DFT results

According to DFT-PBEsol, SrFeOsO$_{6}$ [P312, No. 149] (remark: doubtful) has a G$_{VRH}$ of 43.60 GPa, a Young's modulus (Voigt–Reuss–Hill average) of 115.2 GPa, a maximum local spin moment of 1.359 Bohr magnetons, a ΔE$_{mix}$ vs. P$\bar{3}$1m SrOs$_{2}$O$_{6}$ and P$\bar{3}$1m SrFe$_{2}$O$_{6}$ of -73.88 meV atom⁻¹, a ν$_{H}$ of 0.321 and a longitudinal sound velocity v$_{l}$ (polycrystalline) of 5.212 km s⁻¹.
At the DFT-HSE06 level, a tantalum-on-magnesium substitution (Ta$_{\mathrm{Mg}}$) (site 1 of 2) in Mg$_{2}$SiO$_{4}$ [P$\bar{3}$m1, No. 164] (1 in 8) (remark: doubtful: two programs disagree under PBEsol) shows a maximum local spin moment of 1.615 Bohr magnetons.
At the DFT (LDA) level, a neutral vacant cobalt site (Va$_{\mathrm{Co}}$) in LiZrCoGe [F$\bar{4}$3m, No. 216] (32-atom cell) (remark: doubtful) shows a net spin magnetic moment per cell of 0.000 Bohr magnetons and a maximum local spin moment of 0.000 Bohr magnetons.
According to DFT-r2SCAN, WMoGe$_{2}$Si$_{2}$ [Amm2, No. 38] has an electronic DOS in a window of about ±0.4 eV centered on the Fermi energy of 0.147 states/eV per atom.
According to r2SCAN+D3(BJ), a neutral Cu vacancy in Cu2PtC6N8H6 [P-3m1] (69-atom cell) has a net spin magnetic moment per cell of 1 Bohr magnetons and a maximum local spin moment of 0.193 Bohr magnetons.
At the PET-OMat-S (machine-learned potential) level, neutral antisite aluminum on the niobium sublattice (Al$_{\mathrm{Nb}}$) in AlNbO$_{4}$ [F$\bar{4}$3m, No. 216] (24-atom cell, from the pure elements) shows a formation energy of 4.49 eV.
According to DFT (LDA), NaLiTiF$_{6}$ [P312, No. 149] has a ΔE$_{mix}$ vs. P$\bar{3}$1m Li$_{2}$TiF$_{6}$ and P$\bar{3}$1m Na$_{2}$TiF$_{6}$ of 13.02 meV atom⁻¹, a G$_{VRH}$ of 35.66 GPa, a Young's modulus (Voigt–Reuss–Hill average) of 91.62 GPa, a highest phonon frequency at q = 0 for the cell used in the calculation of 617.0 cm^-1, a ν$_{H}$ of 0.285 and a longitudinal sound velocity v$_{l}$ (polycrystalline) of 5.984 km s⁻¹.
At the DFT-r2SCAN level, the (101) surface of NbPd2Al3 [P4/mmm] (5.6 Å film) shows a surface formation energy of 1.84 J/m².
According to DFT-HSE06, a (100) surface slab of CaIrP (about 8 Å thick (on the ordered crystal's own axes), with Sr for the outermost Ca) has a net spin moment of 0.00 μB/atom.
At the r2SCAN50 level, a neutral vacant oxygen site (Va$_{\mathrm{O}}$) (site 3 of 3) in double perovskite LiLa$_{2}$MoO$_{6}$ (40-atom cell) (remark: doubtful) shows a computed largest energy gap near the Fermi level of 4.520 eV.
At the DFT-r2SCAN level, the AgSn$_{2}$Bi (010) surface [P2$_{1}$/m, No. 11] (13.0 Å film) shows a WF of 4.32 eV.
According to DFT-r2SCAN, a neutral fluorine self-interstitial (F$_{\mathrm{i}}$) in Cs$_{2}$BiF$_{6}$ [P$\bar{3}$m1, No. 164] (27-atom cell) has a maximum host-atom displacement of 0.282 Å.
At the TM level, the (001) surface of Sc5CN4 [I4/m] (9.0 Å film) (remark: doubtful: it includes the strain energy of another functional's geometry) shows a surface formation energy of 1.52 J/m².
According to DFT (LDA), Ge substituting for As in Nb3AsTe3 [P63/m] (1 in 6) has an electronic DOS in a window of about ±0.4 eV centered on the Fermi energy of 0.460 states/eV per atom.
At the WC level, a lutetium-on-platinum substitution (Lu$_{\mathrm{Pt}}$) in Cr3Si-type Nb$_{3}$Pt (1 in 8) shows an electronic DOS in a window of about ±0.4 eV centered on the Fermi energy of 1.052 states/eV per atom.
At the DFT-r2SCAN level, Nb$_{4}$RuRhAl$_{6}$ [P$\bar{3}$m1, No. 164] shows a mean atomic volume of 15.4 Å3/atom.